First-principles data

HfZrO4 (P-1), interstitial Mn, an ordered alloy / DD-RSH-CAM (remark: a lower state may be missing; this method missed its lab check on levels) / ZPL energy for hole capture by the +2 charge state: 3.35 eV / Franck-Condon shift d_FC for capture of a hole by a center of charge +2: 1.15 eV / vertical emission energy for radiative hole capture by the +2 state: 2.20 eV / FWHM at 300 K of the luminescence from hole capture by a centre of charge +2: 0.69 eV
OH-terminated amorphous Ta2O5 (4.7 OH nm⁻²), O atom (in C6H19N3OTa; bonded to H and Ta; accepting an H bond from O, donating an H bond to O) of the adsorbed product of the step O-Ta(NMe2)4* + H2O → O-Ta(NMe2)3(OH)* + HNMe2 (earlier: Ta(NMe2)5 binds at O-H and loses NMe2 as HNMe2), coverage 0.79 × 10¹⁴ cm⁻² / PBEsol ΔSCF on r2SCAN+rVV10 geometries (remark: its lab check passed, but had no case like this; one small patch, and a learned potential made the glass; the surface is metastable, as it has a lower form; the product may have lower forms) / E_B(O 1s) (adsorbate-free surface E_vac = 0, calibrated to one experimental line): 535.97 eV / O 1s binding energy shift relative to the substrate peak: 0.62 eV
anatase TiO2(101) fluorinated to 5.2 terminal and 5.2 bridging F per nm², surface Ti atom (bonded to 2 F and 4 O, and to O of the adsorbate; 1.5 Å below the adsorbate-free surface's top heavy atom) beside intact adsorbed EtOH, coverage 0.86 × 10¹⁴ cm⁻² / HSE06 ΔSCF on r2SCAN+rVV10 geometries (remark: its lab check passed, but had no case like this; its calibration, in a metal, may not carry over; less sure, as electrons probably drifted into a level that the hole pulls down; functionals disagree widely; less sure for a transition metal in a compound) / E_B(Ti 2p3/2) (adsorbate-free surface E_vac = 0, calibrated to one experimental line): 466.27 eV
reaction SiHCl3* → SiHCl2* + Cl* on Si-terminated PtSi(011) (axes b < a < c) precovered with 3.8 CH3 per nm², surface cell area 1.58 nm² / optB88-vdW//rev-vdW-DF2 (remark: the same calculation in rev-vdW-DF2 missed its lab check on clean surfaces' barriers; the saddle is mainly another motion than the bond's breaking) / intrinsic activation energy of the surface step, from the adsorbed reactant: 0.53 eV / reverse barrier referenced to the products adsorbed separately: 1.89 eV / E_a,app (from the gas-phase reactant): -0.08 eV
cubic diamond (C), Zn_{C} center, charge 0, spin 1, about C2v symmetry, nucleus: Zn with 4 C at 1.78 to 1.84 Å, part of the defect, 1.84 Å from the atom with the most spin / PBEsol on HSE06 geometries / quadrupole coupling constant of ⁶⁷Zn: -69.2 MHz / spin density integrated over the atom's Voronoi cell: 0.252 electrons
Sr+Zr co-substituted GaN in the zinc blende structure (cation site fractions: Sr 4.17%, Zr 4.17%), stress-free, Ga44Sr2Zr2N48 SQS supercell, one configuration / DFT (r2SCAN) (remark: not checked against measurements) / energy referenced to the wurtzite polymorph: 37.9 meV per formula unit
GaN, (In_{Ga} + V_{N}) complex, charge 0, spin 1/2, about Cs symmetry, nucleus: Ga with 3 N at 1.93 to 1.97 Å, 3.32 Å from the atom with the most spin, mean of 2 alike / hybrid DFT (HSE06) (remark: the isotropic part lacks core polarization) / gallium-69 contact hyperfine constant: 569 MHz / dipolar hyperfine coupling T(⁶⁹Ga) (A∥ = A_iso + 2T): 26.3 MHz
a-InZnO (In:Zn = 1:2), In atom (with a share of the trapped electrons; neighbours O at 2.05, 2.13 and 2.23 Å; nearest metal Zn at 2.63 Å; 3.57 Å from the defect) at interstitial H (charge -1; as a hydroxyl; nearest metals Zn at 2.5 Å, In at 2.8 Å, Zn at 2.9 Å, Zn at 3.1 Å and In at 3.1 Å) / DFT (r2SCAN) (remark: such values missed their lab check, which had only other elements; a learned potential made the glass; it may ionize in a larger cell; metals trap two of the electrons, and in HSE06 such forms are almost never as stable as charge +1) / nuclear quadrupole interaction constant C_Q(¹¹⁵In): 342 MHz / η (EFG): 0.46